Simulation summary

According to DFT-r2SCAN, TiTaVSi$_6$ (space group P2) has a lattice constant a of 4.662 Å, a lattice constant b of 6.480 Å, a lattice constant c of 4.687 Å, a density of 6.050 g/cm³, a mean distance to the nearest neighbour of 2.515 Å and a β of the conventional cell of 119.7 °.
At the DFT-PBE level, TiNbRu$_4$Al$_2$ (space group P4/mmm) shows a density of states within about 0.2 eV of the Fermi level of 0.568 states/eV per atom.